Ca2HfO6Zr (space group No. 146), neutral O vacancy (V_O), O-rich | DFT (r2SCAN) | formation energy: 7.1 eV
HfN2Zn (space group No. 156) | r²SCAN+rVV10 | shear modulus: 93 GPa | Young's modulus: 244 GPa
Ag2SiTe4Zn (space group No. 82) | hybrid DFT (HSE06) | formation energy: -0.3 eV per atom
ZnSnP2 (space group P-3m1) | DFT (r2SCAN) | volume: 23 Å³ per atom
Au7F48GeSb7Tc (space group No. 1) | r²SCAN+rVV10 | bulk modulus: 23 GPa
Sc2Ga4O9 (space group C2/m), carriers: electrons | hybrid DFT (HSE06) | electron mass in HSE06, in the lightest direction: 0.34 mₑ | electron mass in HSE06, in the heaviest direction: 0.79 mₑ | assured density-of-states mass of the electrons in HSE06: 0.42 mₑ | complexity factor of the electrons in HSE06: 1 | assured complexity factor of the electrons in HSE06: 1 | least vertical distance from the electrons' band to the next, near its edge, in HSE06: 0.63 eV
Mg4Cu3Si2 (space group P312) | DFT (r2SCAN) | volume: 16 Å³ per atom
C3GaNSi3 (space group No. 6) | G₀W₀@r²SCAN (with r²SCAN's spin-orbit coupling added) | calculated least direct gap by G0W0 with spin-orbit coupling: 4.58 eV | calculated excess of the least direct gap over the band gap by G0W0 with spin-orbit coupling: 0.65 eV
BaCaH8Rb4 (space group No. 53) | DD-r²SCANH with spin-orbit coupling | excess of the least direct gap over the band gap by DD-r2SCANH: 0.00 eV
RhPd2As6 (space group P21/c) | DFT (r2SCAN) | magnetic moment: 0.0 μB per atom
HfV2Ga4 (space group I4/mmm), (101) surface | DFT (r2SCAN) | work function: 4.6 eV
Au2Cu6Pd4Y(100) surface (space group No. 8) | RPBE (remark: on the YPd3Au side of (100), C next to Pd, O to Au, Pd and Y) | energy of CO2's fragments side by side in RPBE: 0.36 eV